According to r2SCAN meta-GGA, Al2LuLaO6 (P4/mmm) (at 5 GPa) has an electron band mass of 0.50 m0. At the DFT (PBEsol) level, Pb2O3 (Cmcm) (+1% uniaxial strain along [100]) shows an electron band mass of 0.50 m0. At the DFT (PBE) level, ordered Si0.5Ge0.5 (R-3m) shows an electron band mass of 0.05 m0. At the r2SCAN meta-GGA level, Ag2BiO3 (Pc) (+2.25% shear strain between [100] and [010]) shows an electron band mass of 1.80 m0. At the DFT (PBEsol) level, Al3PAs2 (Imm2) (-1.5% uniaxial strain along [010]) shows an electron band mass of 0.31 m0. According to DFT-LDA, ordered InSe0.5S0.5 (P-6m2) has an electron band mass of 0.07 m0. According to r2SCAN meta-GGA, CdSiP2 chalcopyrite has an electron band mass of 0.34 m0. At the DFT-LDA level, Li2GeMoO6 (R-3) (remark: doubtful) shows an electron band mass of 1.50 m0. According to revPBE+D3(BJ), Ga2SeS (P-6m2) (+2% uniaxial strain along [1-100]) has an electron band mass of 0.16 m0. According to DFT-LDA, Hg2HfSe4 (I-4) (remark: doubtful) has an electron band mass of 0.52 m0. According to BLYP, ordered Ge0.5Si0.5O2 (Cc) (+2% biaxial strain in the (100) plane) has an electron band mass of 0.54 m0. At the DFT (PBEsol) level, ilmenite-type SnMgO3 (R-3) shows an electron band mass of 0.29 m0.